Computed values

We ran optB88-vdW//r2SCAN+rVV10 on the reaction O-[C3H9Si]* + WCl5 → O-WCl4* + [C3H9Si]Cl at a full inhibitor layer of (dimethylamino)trimethylsilane (bound by SiMe3(NMe2) + H* → SiC3H9* + C2H7N; 2.8 per nm²), less one molecule per cell, on a-SiO<sub>2</sub> (4.1 OH/nm²) (simulation cell cross-section 1.45 nm²) (remark: not checked against measurements; an unconfirmed saddle; one patch of a glass that a learned potential made; the slab has a lower form) and found that its transition-state energy relative to the separated reactants is 0.72 eV and its E<sub>TS</sub> − E<sub>IS</sub>, with the adsorbed state as initial state (IS) is 1.66 eV.
When the reaction [C5HF6O2]* + HfCl4 → Cl* + [C5HF6O2]HfCl3 at a full inhibitor layer of hexafluoroacetylacetone (enol) (bound by Hhfac + NH2* → C5HO2F6* + NH3; 1.7 per nm²) on amorphous Si3N4 with 4.3 NH2 and 4.3 NH per nm² (1.16 nm² cell) is calculated with r2SCAN+rVV10 (remark: not checked against measurements; its edge-sharing tetrahedra may be unusually reactive; one patch of a glass that a learned potential made; the slab has a lower form), the transition-state energy relative to the separated reactants is 0.88 eV, the E<sub>TS</sub> − E<sub>IS</sub>, with the adsorbed state as initial state (IS) is 1.77 eV, the ΔE<sub>rxn</sub> (separated reactants → adsorbed products) is -0.90 eV and the net reaction energy with reactants and products at infinite separation is -0.05 eV.